* W3HfO8 [C2/m]: DFT (PBEsol) enthalpy of formation -2.27 eV per atom
* cinnabar mercuric telluride: HSE06 hybrid DFT calculated band-gap energy 0.70 eV [experimental value: HgTe (F-43m): band gap = 0.0 eV (300 K)]
* HfIr3 [Pm-3m]: DFT (PBE) elastic constant C44 207.5 GPa, ν_VRH 0.263, longitudinal sound velocity v_l (polycrystalline) 4.932 km/s, isotropic aggregate V_S 2.795 km/s, Debye temperature from elastic constants 370.5 K
* SrAl2HfO6 [R32], at 1.5 GPa: SevenNet-0 (machine-learned potential) atomic volume 10.3 Å^3/atom
* NiCaO2 [R-3m]: DFT (PBE) net magnetization 0.50 Bohr magnetons per atom
* AuCu3Mg2 [R-3m]: EAM (force field) (remark: doubtful: it relaxed to a cell whose proportions differ from the given one's by over 8%) elastic constant C44 33.21 GPa
* ordered CoGe0.5Si0.5 [P21], -1% uniaxial strain along [001]: DFT (PBE) mean density of states in a window of roughly ±0.4 eV centred on E_F 0.443 states/eV per atom, strain energy 0.875 meV per atom, stress along the uniaxial loading direction (positive for tension) -2.418 GPa
* GaIn2P3 [Imm2]: MACE-MPA-0 (machine-learned potential) enthalpy of formation -0.28 eV per atom
* ordered NbS0.5Se1.5 [P3m1]: GFN1-xTB (tight binding) (remark: without LO-TO splitting) top zone-centre optical mode 319 cm^-1
* germanium(II) sulfide, free-standing 2D crystal, -1.2% uniaxial strain in its plane, at right angles to a shortest lattice vector: DFT-LDA ionization potential (IP) 4.73 eV
* CdPb2As2 [Cmc21], +4.5% shear strain between [100] and [001]: rev-vdW-DF2 m_h* (harmonic average over directions) 0.187 m0
* AgCsF3 [I4/mcm], +2.4% biaxial strain in the (001) plane: MS2 calculated band-gap energy 0.00 eV